Compound & Symmetry & Theory & Result \\
\hline
cubic ZrCoIrIn & F-43m, no. 216 & r²SCAN & bare plasma frequency ωpl 3.40 eV; rms Fermi velocity ⟨v_F²⟩^(1/2) 4.91 ×10⁵ m/s; product of resistivity and mean free path 21.5 ×10⁻¹⁶ Ω m² \\
monoclinic Zr2CN & C2/c, no. 15 & r²SCAN & bare plasma frequency ωpl 5.74 eV; rms Fermi velocity ⟨v_F²⟩^(1/2) 8.30 ×10⁵ m/s; product of resistivity and mean free path 12.8 ×10⁻¹⁶ Ω m²; minimum unscreened plasma frequency 5.34 eV; ωp,max 5.98 eV; ρλ along the most favorable axis 12.2 ×10⁻¹⁶ Ω m² \\
orthorhombic Fe4Rh3Ir & Pmmm, no. 47 & r²SCAN & bare plasma frequency ωpl 5.22 eV; rms Fermi velocity ⟨v_F²⟩^(1/2) 4.14 ×10⁵ m/s; product of resistivity and mean free path 10.5 ×10⁻¹⁶ Ω m²; minimum unscreened plasma frequency 4.94 eV; ωp,max 5.54 eV; ρλ along the most favorable axis 9.07 ×10⁻¹⁶ Ω m² \\
orthorhombic Mg3Al11 & Immm, no. 71 & r²SCAN & bare plasma frequency ωpl 6.97 eV; rms Fermi velocity ⟨v_F²⟩^(1/2) 9.17 ×10⁵ m/s; product of resistivity and mean free path 9.98 ×10⁻¹⁶ Ω m²; minimum unscreened plasma frequency 6.20 eV; ωp,max 7.35 eV; ρλ along the most favorable axis 9.04 ×10⁻¹⁶ Ω m² \\
CaGaSi & P-6m2 & r²SCAN & bare plasma frequency ωpl 4.51 eV; rms Fermi velocity ⟨v_F²⟩^(1/2) 7.58 ×10⁵ m/s; product of resistivity and mean free path 18.6 ×10⁻¹⁶ Ω m²; minimum unscreened plasma frequency 3.55 eV; ωp,max 4.93 eV; ρλ along the most favorable axis 15.8 ×10⁻¹⁶ Ω m² \\
tetragonal NpAgSb2 & P4/nmm, no. 129 & r²SCAN & bare plasma frequency ωpl 2.93 eV; rms Fermi velocity ⟨v_F²⟩^(1/2) 6.95 ×10⁵ m/s; product of resistivity and mean free path 43.8 ×10⁻¹⁶ Ω m²; minimum unscreened plasma frequency 0.76 eV; ωp,max 3.54 eV; ρλ along the most favorable axis 30.2 ×10⁻¹⁶ Ω m² \\
Pd5AuGa6 & Cmmm & r²SCAN & bare plasma frequency ωpl 6.79 eV; rms Fermi velocity ⟨v_F²⟩^(1/2) 9.87 ×10⁵ m/s; product of resistivity and mean free path 10.7 ×10⁻¹⁶ Ω m²; minimum unscreened plasma frequency 6.53 eV; ωp,max 7.00 eV; ρλ along the most favorable axis 10.3 ×10⁻¹⁶ Ω m² \\
LaPd4Cu & P-6m2 & r²SCAN & bare plasma frequency ωpl 3.73 eV; rms Fermi velocity ⟨v_F²⟩^(1/2) 4.74 ×10⁵ m/s; product of resistivity and mean free path 17.9 ×10⁻¹⁶ Ω m²; minimum unscreened plasma frequency 3.59 eV; ωp,max 4.00 eV; ρλ along the most favorable axis 17.1 ×10⁻¹⁶ Ω m² \\
hexagonal LaCuAs & P6_3/mmc, no. 194 & r²SCAN & bare plasma frequency ωpl 3.19 eV; rms Fermi velocity ⟨v_F²⟩^(1/2) 3.27 ×10⁵ m/s; product of resistivity and mean free path 17.1 ×10⁻¹⁶ Ω m²; minimum unscreened plasma frequency 2.63 eV; ωp,max 3.43 eV; ρλ along the most favorable axis 15.3 ×10⁻¹⁶ Ω m² \\
hexagonal CaNi2Al3 & P6/mmm, no. 191 & r²SCAN & bare plasma frequency ωpl 3.97 eV; rms Fermi velocity ⟨v_F²⟩^(1/2) 4.85 ×10⁵ m/s; product of resistivity and mean free path 16.5 ×10⁻¹⁶ Ω m²; minimum unscreened plasma frequency 3.18 eV; ωp,max 5.21 eV; ρλ along the most favorable axis 10.9 ×10⁻¹⁶ Ω m² \\
rhombohedral SrCaPtAl & R3m, no. 160 & r2SCAN+rVV10 & bare plasma frequency ωpl 4.09 eV; rms Fermi velocity ⟨v_F²⟩^(1/2) 5.31 ×10⁵ m/s; product of resistivity and mean free path 16.8 ×10⁻¹⁶ Ω m²; minimum unscreened plasma frequency 3.52 eV; ωp,max 4.34 eV; ρλ along the most favorable axis 15.4 ×10⁻¹⁶ Ω m² \\
TaNi4B2 & Cmmm & r²SCAN & bare plasma frequency ωpl 4.91 eV; rms Fermi velocity ⟨v_F²⟩^(1/2) 3.51 ×10⁵ m/s; product of resistivity and mean free path 8.13 ×10⁻¹⁶ Ω m²; minimum unscreened plasma frequency 4.73 eV; ωp,max 5.12 eV; ρλ along the most favorable axis 7.75 ×10⁻¹⁶ Ω m² \\
orthorhombic CaRh6Zn5 & Immm, no. 71 & r²SCAN & bare plasma frequency ωpl 4.90 eV; rms Fermi velocity ⟨v_F²⟩^(1/2) 5.07 ×10⁵ m/s; product of resistivity and mean free path 10.9 ×10⁻¹⁶ Ω m²; minimum unscreened plasma frequency 4.66 eV; ωp,max 5.10 eV; ρλ along the most favorable axis 10.1 ×10⁻¹⁶ Ω m² \\
Sr3NiIn3Ge2 & P-62m & r²SCAN & bare plasma frequency ωpl 2.84 eV; rms Fermi velocity ⟨v_F²⟩^(1/2) 4.68 ×10⁵ m/s; product of resistivity and mean free path 31.4 ×10⁻¹⁶ Ω m²; minimum unscreened plasma frequency 2.43 eV; ωp,max 3.02 eV; ρλ along the most favorable axis 29.1 ×10⁻¹⁶ Ω m² \\
triclinic K2Ni2USe4 & P-1, no. 2 & r²SCAN & bare plasma frequency ωpl 1.21 eV; rms Fermi velocity ⟨v_F²⟩^(1/2) 2.36 ×10⁵ m/s; product of resistivity and mean free path 82.8 ×10⁻¹⁶ Ω m²; minimum unscreened plasma frequency 0.10 eV; ωp,max 1.70 eV; ρλ along the most favorable axis 45.3 ×10⁻¹⁶ Ω m² \\
hexagonal VRu3 & P6_3/mmc, no. 194 & r²SCAN & bare plasma frequency ωpl 5.44 eV; rms Fermi velocity ⟨v_F²⟩^(1/2) 3.54 ×10⁵ m/s; product of resistivity and mean free path 6.62 ×10⁻¹⁶ Ω m²; minimum unscreened plasma frequency 4.75 eV; ωp,max 6.59 eV; ρλ along the most favorable axis 4.47 ×10⁻¹⁶ Ω m² \\
La5Si2Bi & I4/mcm & r²SCAN & bare plasma frequency ωpl 1.93 eV; rms Fermi velocity ⟨v_F²⟩^(1/2) 2.64 ×10⁵ m/s; product of resistivity and mean free path 36.5 ×10⁻¹⁶ Ω m²; minimum unscreened plasma frequency 1.86 eV; ωp,max 2.07 eV; ρλ along the most favorable axis 31.4 ×10⁻¹⁶ Ω m² \\
Ti4Cu2Ga5 & P2/m & r²SCAN & bare plasma frequency ωpl 2.47 eV; rms Fermi velocity ⟨v_F²⟩^(1/2) 2.41 ×10⁵ m/s; product of resistivity and mean free path 21.3 ×10⁻¹⁶ Ω m²; minimum unscreened plasma frequency 1.81 eV; ωp,max 3.25 eV; ρλ along the most favorable axis 12.7 ×10⁻¹⁶ Ω m² \\
CaAg4In & F-43m & r²SCAN & bare plasma frequency ωpl 5.40 eV; rms Fermi velocity ⟨v_F²⟩^(1/2) 7.12 ×10⁵ m/s; product of resistivity and mean free path 13.1 ×10⁻¹⁶ Ω m² \\
tetragonal ordered YIn0.8Al0.2 & P4/mmm, no. 123 & r²SCAN & bare plasma frequency ωpl 3.41 eV; rms Fermi velocity ⟨v_F²⟩^(1/2) 5.10 ×10⁵ m/s; product of resistivity and mean free path 26.0 ×10⁻¹⁶ Ω m²; minimum unscreened plasma frequency 2.79 eV; ωp,max 3.68 eV; ρλ along the most favorable axis 22.4 ×10⁻¹⁶ Ω m² \\
monoclinic Ba2ScZrS6 & P2_1/c, no. 14 & r2SCAN+rVV10 & bare plasma frequency ωpl 1.73 eV; rms Fermi velocity ⟨v_F²⟩^(1/2) 1.86 ×10⁵ m/s; product of resistivity and mean free path 32.1 ×10⁻¹⁶ Ω m²; minimum unscreened plasma frequency 1.71 eV; ωp,max 1.75 eV; ρλ along the most favorable axis 30.5 ×10⁻¹⁶ Ω m² \\
orthorhombic CaAg6Au6 & Immm, no. 71 & r²SCAN & bare plasma frequency ωpl 5.84 eV; rms Fermi velocity ⟨v_F²⟩^(1/2) 9.55 ×10⁵ m/s; product of resistivity and mean free path 14.5 ×10⁻¹⁶ Ω m²; minimum unscreened plasma frequency 5.66 eV; ωp,max 6.18 eV; ρλ along the most favorable axis 13.4 ×10⁻¹⁶ Ω m² \\
rhombohedral AgIn2Al & R3m, no. 160 & r²SCAN & bare plasma frequency ωpl 7.85 eV; rms Fermi velocity ⟨v_F²⟩^(1/2) 12.2 ×10⁵ m/s; product of resistivity and mean free path 10.3 ×10⁻¹⁶ Ω m²; minimum unscreened plasma frequency 5.84 eV; ωp,max 8.69 eV; ρλ along the most favorable axis 8.60 ×10⁻¹⁶ Ω m² \\
tetragonal Fe5B2P & I4/mcm, no. 140 & r²SCAN & bare plasma frequency ωpl 3.63 eV; rms Fermi velocity ⟨v_F²⟩^(1/2) 2.85 ×10⁵ m/s; product of resistivity and mean free path 13.3 ×10⁻¹⁶ Ω m²; minimum unscreened plasma frequency 3.31 eV; ωp,max 3.79 eV; ρλ along the most favorable axis 12.8 ×10⁻¹⁶ Ω m² \\
monoclinic Fe4Sb3 & C2/m, no. 12 & r²SCAN & bare plasma frequency ωpl 3.68 eV; rms Fermi velocity ⟨v_F²⟩^(1/2) 4.55 ×10⁵ m/s; product of resistivity and mean free path 20.6 ×10⁻¹⁶ Ω m²; minimum unscreened plasma frequency 2.93 eV; ωp,max 4.17 eV; ρλ along the most favorable axis 17.4 ×10⁻¹⁶ Ω m² \\
tetragonal Hf2Co2Pt2ZnAl & P-4m2, no. 115 & r²SCAN & bare plasma frequency ωpl 3.31 eV; rms Fermi velocity ⟨v_F²⟩^(1/2) 4.83 ×10⁵ m/s; product of resistivity and mean free path 22.5 ×10⁻¹⁶ Ω m²; minimum unscreened plasma frequency 3.29 eV; ωp,max 3.33 eV; ρλ along the most favorable axis 22.3 ×10⁻¹⁶ Ω m² \\
monoclinic Ba2AgTl3 & Cm, no. 8 & r²SCAN & bare plasma frequency ωpl 2.44 eV; rms Fermi velocity ⟨v_F²⟩^(1/2) 3.54 ×10⁵ m/s; product of resistivity and mean free path 31.8 ×10⁻¹⁶ Ω m²; minimum unscreened plasma frequency 1.98 eV; ωp,max 2.91 eV; ρλ along the most favorable axis 24.5 ×10⁻¹⁶ Ω m² \\
tetragonal ScMg2Zr & P4/mmm, no. 123 & r²SCAN & bare plasma frequency ωpl 3.23 eV; rms Fermi velocity ⟨v_F²⟩^(1/2) 3.24 ×10⁵ m/s; product of resistivity and mean free path 16.9 ×10⁻¹⁶ Ω m²; degree of spin polarization of the current -7 % \\
cubic Hf6Al2N & Fm-3m, no. 225 & r²SCAN & bare plasma frequency ωpl 2.19 eV; rms Fermi velocity ⟨v_F²⟩^(1/2) 1.91 ×10⁵ m/s; product of resistivity and mean free path 21.2 ×10⁻¹⁶ Ω m² \\
tetragonal TiTa2 & P4_2/mnm, no. 136 & r²SCAN & bare plasma frequency ωpl 1.94 eV; rms Fermi velocity ⟨v_F²⟩^(1/2) 1.56 ×10⁵ m/s; product of resistivity and mean free path 22.7 ×10⁻¹⁶ Ω m²; minimum unscreened plasma frequency 1.73 eV; ωp,max 2.29 eV; ρλ along the most favorable axis 17.7 ×10⁻¹⁶ Ω m² \\
tetragonal Li5Pt2Si & P-4m2, no. 115 & r²SCAN & bare plasma frequency ωpl 4.76 eV; rms Fermi velocity ⟨v_F²⟩^(1/2) 6.53 ×10⁵ m/s; product of resistivity and mean free path 15.2 ×10⁻¹⁶ Ω m²; minimum unscreened plasma frequency 3.72 eV; ωp,max 5.20 eV; ρλ along the most favorable axis 13.0 ×10⁻¹⁶ Ω m² \\
Cr2Rh3Ir3 & Pmmm & r²SCAN & bare plasma frequency ωpl 7.01 eV; rms Fermi velocity ⟨v_F²⟩^(1/2) 5.66 ×10⁵ m/s; product of resistivity and mean free path 6.01 ×10⁻¹⁶ Ω m²; minimum unscreened plasma frequency 6.57 eV; ωp,max 7.30 eV; ρλ along the most favorable axis 5.57 ×10⁻¹⁶ Ω m² \\